Computed values

We ran DFT-PBEsol on a W-for-Al substitution in tetragonal TiAl3 [I4/mmm] (Al 4d site, D0_22 structure) (remark: not checked against measurements) and found that its formation energy relative to the most stable W site in the extreme Al-rich limit, where a native defect has zero formation energy is 2.94 eV, its formation energy relative to the most stable W site in the extreme Ti-rich limit, where a native defect has zero formation energy is 0.45 eV and its defect formation energy relative to the lowest-energy W site, with chemical potentials halfway between their extremes is 1.69 eV. We ran rev-vdW-DF2 on the band of the symmetric As-H stretch of AsH2 bonded to Si (one mode per cell) at the reacting site after the step AsH3(g) → AsH2* + H* (at the two atoms of one dimer (bare Si and bare Si)) on clean Si0.5Ge0.5(001)-2×1 (simulation cell of 2.5 nm²) (remark: not checked against measurements; the product may have lower forms) and found that its integrated IR absorption intensity per cell, polarised along the surface normal is 0.0 km/mol. We ran optB88-vdW//rev-vdW-DF2 on CH3CH(CH)CH3 adsorbed on Al/Co-terminated CoAl(110) (remark: the same calculation in rev-vdW-DF2 missed its lab check; some starts fell apart, so it may be short-lived) and found that its formation energy relative to CH4(g) and H2(g) is 2.33 eV. We ran HSE06 ΔSCF on r²SCAN geometries on the O–Zr complex (O_i–Zr_Si) in α-quartz SiO2 [P3221] (charge 0, atom: O with 1 O at 1.52 Å, 1 Si at 1.68 Å and 1 Zr at 2.17 Å, bonded to the defect's own O) (remark: such values missed their lab check) and found that its change in oxygen 1s binding energy from its perfect-crystal value is 1.54 eV.